DFT results

A neutral N interstitial in CaLaN4 in C2 (24-atom cell, from the pure elements) was studied in r²SCAN, where its E_f equals 1.8 eV.
V_{Hf}^0 in Cs2Ag2HfSe4 in C222 (36-atom cell, μi = μi(pure element)) was studied in r2SCAN+D3(BJ)-ATM (remark: doubtful: it includes the strain energy of another functional's geometry), where its E_f equals 7.2 eV.
O_{i}^0 in Fr2AgSbCl6 in Fm-3m (30-atom cell, μi = μi(pure element)) was studied in TM (remark: doubtful: it includes the strain energy of another functional's geometry), where its E_f equals 2.3 eV.
Fe_{Zr}^0 in Zr3FeAl3Si2 in P31m (27-atom cell, μi = μi(pure element)) was studied in r²SCAN (remark: doubtful: the cells may be in different spin or electronic states, so their differences needn't come from the stated change), where its E_f equals 2.3 eV.
A neutral As vacancy in Sr2In2Bi2As in C2/m (28-atom cell, from the pure elements) was studied in GGA-PBEsol, where its E_f equals 1.5 eV.
Within GGA-PBEsol, Zn_{In}^0 in Mg5ZnIn2 in C2/m (32-atom cell, μi = μi(pure element)) is found to have an E_f of 0.3 eV.
Within PET-OMAD-S (machine-learned potential), C_{i}^0 in MgCu9In2 in C2/m (36-atom cell, μi = μi(pure element)) is found to have an E_f of 2.3 eV.
Within r²SCAN, v_{Pb}^0 (site 6 of 7) in Pb7S3SeTe3 in Cm (42-atom cell, μi = μi(pure element)) (remark: doubtful) is found to have an E_f of 2.4 eV.
A neutral S vacancy (site 1 of 3) in a sheet of Hf2PtS3Se3 (27-atom cell, from the pure elements) was studied in r2SCAN+SOC (remark: doubtful: it includes the strain energy of another functional's geometry), where its E_f equals 2.0 eV.
A neutral O vacancy (site 4 of 4) in Lu2Si2O7 in P41212 (44-atom cell, from the pure elements) was studied in r2SCAN+D4 (remark: doubtful: it includes the strain energy of another functional's geometry), where its E_f equals 6.3 eV.
Within GGA-PBEsol, a neutral N vacancy (next to 1 Al and 5 Sc) in YSc4AlN6 in Pm (24-atom cell, from the pure elements) is found to have an E_f of 3.4 eV.
Within r2SCAN+rVV10, v_{Sn}^0 (site 2 of 2) in Sn4PtSe10 in P-3m1 (45-atom cell, μi = μi(pure element)) (remark: doubtful: the cell's symmetry or starting geometry may have kept it from a lower structure) is found to have an E_f of 5.5 eV.